| Formula | Space group | Case | Method | Remark | Result |
|---|---|---|---|---|---|
| o-ZrO2 (Pca2₁, polar) | - | (101) thin film under +2% biaxial strain | r²SCAN | not checked against measurements | direction-averaged clamped-strain static permittivity 29.0; out-of-plane static relative permittivity of the film, strain-clamped 26.4; mean optical dielectric constant 5.04; long-axis (a) static dielectric constant, strain-clamped 22.5; strain-clamped static dielectric constant ε_bb 33.0; ε_33^S (static, polar axis c) 31.5 |
| one Bi atom on a free-standing h-BN monolayer with a four-atom vacancy (one N atom plus its three nearest neighbors removed) | - | adatom at its binding site | r2SCAN+rVV10 | - | net Bader charge of Bi 1.65 e; local magnetic moment on the Bi atom from Hirshfeld partitioning 0.01 μ_B; total spin magnetic moment 1 μ_B; d_min(Bi–N) 2.08 angstrom |
| H/Si(001)-(2×1), H-covered everywhere but the reaction site | - | reaction SiHCl(g) → SiHCl* (addition to dangling bonds; the Si atom bridges the two sites) at the two atoms of one dimer (bare Ge and bare Ge), 2.36 nm² slab cell | RPBE//r2SCAN+rVV10 | not checked against measurements; other bonds change too | reaction energy from separated reactants to product -1.08 eV |
| indium gallium zinc oxide | P2/m, No. 10 | complex of the O self-interstitial and antisite Ga on the Zn sublattice, Ga and Zn ordered in rows, charge 0, spin 1/2, about C1 symmetry, nucleus: In with 6 O at 2.15 to 2.23 Å, 3.49 Å from the atom with the most spin | r2SCAN on HSE06 geometries | this charge is never the stable one | NQCC of ¹¹⁵In 139 MHz; atomic spin population (Voronoi partitioning) 0.000 electrons |
| La interstitial in a-Ti37Al27C36 | - | initially placed in the largest voids and relaxed, averaged over sites | PBEsol on r2SCAN geometries | the same calculation in r2SCAN missed its lab check; a learned potential made the glass; single hops understate the barrier to diffusion | activation energy of the lowest-barrier elementary jump 1.71 eV; insertion energy at the transition state of the easiest hop, with respect to bulk La 1.87 eV |
| reaction AlH(N(CH3)2)2* → Al(N(CH3)2)2* + H* on Al/Rh-terminated RhAl(110) | - | - | optB88-vdW//rev-vdW-DF2 | this method puts whole depositions too far uphill | energy change of the surface reaction, each species adsorbed on its own 0.11 eV |
| Sr/Sn co-substituted wurtzite AlN with cation-site fractions of 4.17% Sr and 4.17% Sn | - | zero pressure, single Al44Sr2Sn2N48 SQS realization, lowest switching path found with all atoms free to move independently, 48 f.u. | LDA | not checked against measurements | switching barrier E_b 85.0 meV per formula unit |
| the reaction SiCl* + H* → HCl* + Si* on Ru/Si-terminated CsCl-type RuSi(110) | - | - | optB88-vdW//rev-vdW-DF2 | not checked against measurements | energy change of the surface reaction, each species adsorbed on its own 1.44 eV |